When Al2CS (R3m, #160) is calculated with GGA-PBEsol, the lowest optical phonon at the zone centre (negative if imaginary) is 143.4 cm⁻¹.
When AlGa2In3N6 (Cm, #8) is calculated with GFN1-xTB (tight binding), the lowest optical phonon at the zone centre (negative if imaginary) is 65.00 cm⁻¹.
We ran PET-OMAD-S (machine-learned potential) on Al6C10Hf3Zr3 (P3m1, #156) and found that its lowest optical phonon at the zone centre (negative if imaginary) is 47.40 cm⁻¹.
We ran rVV10 on Ge2Sc2Te5 (P-3m1, #164) (biaxially strained by -3% in the (0001) plane) and found that its lowest optical phonon at the zone centre (negative if imaginary) is 35.55 cm⁻¹.
We ran Buckingham (force field) on O2Ti (P3221, #154) (biaxially strained by +0.8% in the (0001) plane) and found that its lowest optical phonon at the zone centre (negative if imaginary) is 57.64 cm⁻¹.
When BaMgO6Ti2 (Pmm2, #25) is calculated with MACE-MPA-0+D3(BJ) (machine-learned potential), the lowest optical phonon at the zone centre (negative if imaginary) is 124.7 cm⁻¹.
We ran DFT-LDA on an isolated sheet of Te2Zr (biaxially strained in plane by +6%) and found that its lowest optical phonon at the zone centre (negative if imaginary) is 101.7 cm⁻¹.
When delta′-NNb (+3% biaxial strain in (0001), no Poisson relaxation) is calculated with r²SCAN, the lowest optical phonon at the zone centre (negative if imaginary) is 143.0 cm⁻¹.
When Li2Mg (Fd-3m, #227) (biaxially strained by -1% in the (001) plane) is calculated with SevenNet-0 (machine-learned potential), the lowest optical phonon at the zone centre (negative if imaginary) is -42.71 cm⁻¹.
We ran GGA-PBEsol on HgSSeZn (P3m1, #156) and found that its lowest optical phonon at the zone centre (negative if imaginary) is 18.07 cm⁻¹.
We ran GGA-PBE on Ge2STe (Pm, #6) (biaxially strained by +0.8% in the (001) plane) and found that its lowest optical phonon at the zone centre (negative if imaginary) is 56.10 cm⁻¹.
When GeRu (Pm-3m, #221) (under uniaxial strain of +2.4% in the [001] direction) is calculated with GGA-PBEsol, the lowest optical phonon at the zone centre (negative if imaginary) is 162.9 cm⁻¹.